First-principles data

Calculations on Ta2Nb3CN4 in No. 156 (on the lattice of Ta2W3CN4) with DFT-PBEsol yield a density of electronic states g(E) within roughly 0.2 eV on either side of the Fermi level of 0.277 states/eV per atom.
Calculations on TiMoSi2C4 in No. 156 (at 8 GPa) with DFT-r2SCAN yield a volumetric change of -3.569 %.
With DFT-HSE06, we obtain for ordered ZnS0.5Te0.5 in No. 160 (+3% biaxial strain in the (10-10) plane, other dimensions held) a calculated smallest direct gap of 1.034 eV.
With DFT-PBEsol, we obtain for RuPd2NiGe2 in No. 115 (remark: without LO-TO splitting) a highest phonon wavenumber at q = 0 (without LO–TO splitting) of 286 cm-1.
Calculations on Bi4S3SeTe2 in R3m with rVV10 yield a harmonic mean of the directional hole effective masses of 0.444 m₀.
With DFT-HSE06, we obtain for antifluorite K2Te (+4.5% uniaxial strain along [001], other dimensions held) a calculated band gap of 2.8 eV.
Calculations on LiSrAs in P63/mmc with HSE03 yield a calculated band gap of 1.7 eV.
With MS2, we obtain for Ca4AsPO in No. 107 a calculated smallest direct gap of 1.835 eV.
Calculations on Au10CoNi in No. 139 with DFT-PBEsol (remark: not the ground state) yield a total magnetic moment per atom of 0.2 μ_B/atom.
With GAM, we obtain for CaAuSb in No. 186 (+1.2% uniaxial strain along [1-100]) (remark: doubtful: this method may have relaxed the cell to another structure than the given one) a density of electronic states g(E) within roughly 0.2 eV on either side of the Fermi level of 0.109 states/eV per atom, an energy relative to the unstrained structure of 0.587 meV per atom and a uniaxial stress (+ tensile, − compressive) of 0.682 GPa.
Calculations on AgBrCl in No. 11 with vdW-DF-C09 (remark: without LO-TO splitting) yield a highest phonon wavenumber at q = 0 (without LO–TO splitting) of 234 cm-1.
With rev-vdW-DF2, we obtain for Pt3TeSe5 in No. 146 an atomic volume of 22 A^3/atom.